Simulation summary

Crystal & Space group & measured & Theory & Result \\
\hline
hexagonal Re$_3$Rh & P6$_3$/mmc, #194 & - & r²SCAN & net magnetic moment μ 0.00 μ_B/atom \\
rhombohedral F$_2$O$_7$V$_8$ & R$\bar{3}$m, #166 & - & r²SCAN+U+rVV10 & maximum on-site magnetic moment 2.19 μ_B; volume magnetization μ$_{0M}$ 0.00 T \\
NiFe2O4 & R3m & NiFe2O4 (Fd-3m): formation enthalpy -1084 kJ/mol (298 K) & r²SCAN+U & E$_{form}$ -1.53 eV/atom \\
hexagonal B$_2$CoGdIr$_2$ & P6/mmm, #191 & - & r²SCAN & net magnetic moment μ 1.13 μ_B/atom \\
K6LaSb3 & C2/m & - & r²SCAN & V/N 42.2 Å³ per atom \\
YNiPt2 & Cmcm & - & r²SCAN & net magnetic moment μ 0.00 μ_B/atom \\
orthorhombic AgCoF$_6$Ni & Cccm, #66 & - & r²SCAN+U & net magnetic moment μ 0.00 μ_B/atom \\
rhombohedral Al$_3$Co$_3$Cr$_2$O$_{12}$ & R$\bar{3}$, #148 & - & r²SCAN+U & ρ$_{calc}$ 5.19 g/cm³; E$_{hull}$ (compound itself excluded from the hull) 61 meV atom⁻¹ \\
LuAlF6 & Imma & - & r²SCAN & net magnetic moment μ 0.00 μ_B/atom \\
monoclinic Fe$_3$O$_{12}$SbV$_2$ & Cc, #9 & - & r²SCAN+U & E$_{form}$ -1.90 eV/atom \\
Ta2Ni3Si & P63/mmc & - & PBE & bulk modulus K 226 GPa \\
tetragonal Ga$_3$Ta & I4/mmm, #139 & - & PBE & G-modulus 78 GPa; Young's modulus 195 GPa \\